Calculated properties

Compound	Symmetry	System	experiment	Functional	Remark	Result
thulium oxysulfide (Tm2O2S)	P-3m1	-	-	DFT-PBEsol	-	calculated E_gap 0.00 eV
HfZrI4Cl2	C2	-1% isotropic strain within the (001) plane	-	rev-vdW-DF2	-	average volume per atom 33.8 Å3/atom
UGeSe	I4/mmm	+1.5% uniaxial strain along [001]	unstrained UGeSe (UGeTe type, I4/mmm): ordered moment 0.3 μB (for U)	LDA (VWN)	-	electronic DOS in a window of about ±0.2 eV centered on the Fermi energy 1.829 states/eV per atom; spin polarisation of the electronic states near the Fermi level 71.72 %; largest atomic spin magnetic moment 1.661 μ_B
SrPd4O8	R-3m	-1.5% biaxial strain in the (0001) plane	-	AM05	-	ΔE vs. the undeformed cell 4.019 meV/atom; average in-plane stress (tensile positive) -3.054 GPa
TaWHf2C4	C2/m	-	-	DFT-PBEsol	-	mass density 14.16 g cm⁻³; avg. NN distance r_NN 2.221 Å; lattice parameter a 10.57 Å; lattice constant b 3.166 Å; length of lattice vector c 5.480 Å; interaxial angle β in the conventional cell 99.91 degrees
CdSnCl6	R-3	-	-	DFT-PBEsol	-	bulk elastic modulus 26 GPa
Au2TeBr6	R-3	-	-	rev-vdW-DF2	-	softest optical mode frequency at q = 0 (negative if unstable) 27.20 1/cm
Fe4CoPt3	P4/mmm	-	-	PET-OMat-S (machine-learned potential)	without LO-TO splitting	highest-frequency Γ mode without LO–TO splitting 252 1/cm
Ni2RhAl5	Imm2	-	-	DFT-PBEsol	-	formation energy -0.51 eV per atom
ordered Cd0.625Hg0.375S	P3m1	ordered P3m1 structure with 25% unlike-atom pairs	-	DFT (LDA)	-	average volume per atom 24.2 Å3/atom
Sr3Ga3Ge2TaO14	P321	+3% isotropic strain within the (0001) plane	-	MACE-MPA-0 (machine-learned potential)	-	average volume per atom 14.7 Å3/atom
MgZn2InGaO6	Pm	-	-	DFT-PBEsol	-	hole eff. mass (directional harmonic avg.) 0.857 mₑ
LuNi7O12	Im-3	-	-	DFT-HSE06	-	calculated E_gap 0.00 eV
Ti3Ru2Ir	I4/mmm	-	-	DFT-r2SCAN	-	lattice parameter a 4.351 Å; length of lattice vector c 18.47 Å; mass density 10.22 g cm⁻³; avg. NN distance r_NN 2.656 Å; smallest first-neighbour distance of titanium 2.648 Å; d_max from Ti to its first coordination shell 3.106 Å
Fe5Ga	P-3m1	-	-	BEEF-vdW	-	formation energy -0.09 eV per atom
CoCuAs	P4/nmm	-	-	DFT-PBEsol	-	magnetization M 0.04 Bohr magnetons per atom
Na5HF4	C2/m	-	-	DFT-r2SCAN	doubtful	hole eff. mass (directional harmonic avg.) 3.244 mₑ
SrMoFeP2	I-4m2	magnetic ordering: UUD	-	DFT (LDA)	doubtful	relative energy ΔE (FM start = 0) -1.710 meV per Fe atom
Pd2Ge	P4/nmm	-	-	DFT-r2SCAN	-	v_t (polycrystal) 2.054 km s⁻¹; Debye temperature from elastic constants 276.7 K
PtPd3Ge4	Pm	-	-	DFT-r2SCAN	-	formation energy -0.45 eV per atom
TiTaNbCo	F-43m	constrained to the TiTaMoCo lattice	-	DFT-HSE06	-	magnetization M 0.08 Bohr magnetons per atom
SrCu2SiSe4	I222	-	-	evGW@r2SCAN	-	calculated E_gap 1.35 eV
B2PN	Cmm2	ordered Pmm2 structure with 67% unlike-atom pairs	-	rev-vdW-DF2	-	energy relative to the Amm2 ordering 13.99 meV/atom
CrPd2	Fmmm	-	-	DFT-PBEsol	-	lattice parameter a 3.818 Å; lattice constant b 3.822 Å; length of lattice vector c 11.35 Å; mass density 10.62 g cm⁻³; avg. NN distance r_NN 2.630 Å
La2PtNi3	R-3m	-	-	SG4	-	electronic DOS in a window of about ±0.2 eV centered on the Fermi energy 0.568 states/eV per atom
Rb2Sc2Sb2S	I4/mmm	constrained to the Rb2Sc2Bi2S lattice	-	LAK	-	electronic DOS in a window of about ±0.2 eV centered on the Fermi energy 0.177 states/eV per atom
Ag2Ga2SSe3	P1	ordered P1 structure with 58% unlike-atom pairs	-	PET-OMat-S (machine-learned potential)	-	average volume per atom 25.1 Å3/atom
Hf3VC3N	Cm	constrained to the Ti3VC3N lattice	-	DFT-HSE06	-	calculated E_gap 0.00 eV
URuGa5	P4/mmm	-	-	DFT-PBEsol	not the ground state	electronic DOS in a window of about ±0.2 eV centered on the Fermi energy 0.852 states/eV per atom; spin polarisation of the electronic states near the Fermi level 3.69 %; largest atomic spin magnetic moment 1.282 μ_B
Ca2CrO4	I4/mmm	shear strain of +3% between the [110] and [001] directions	-	DFT-PBEsol	-	magnetization M 0.26 Bohr magnetons per atom
Ag4InBi	F-43m	-	-	DFT-PBEsol	-	elastic stiffness constant C12 78.34 GPa
C7H7Cl2CuN7	P-1	at 1.5 GPa	-	rVV10	doubtful: the cell isn't fully relaxed; without LO-TO splitting	highest-frequency Γ mode without LO–TO splitting 3114 1/cm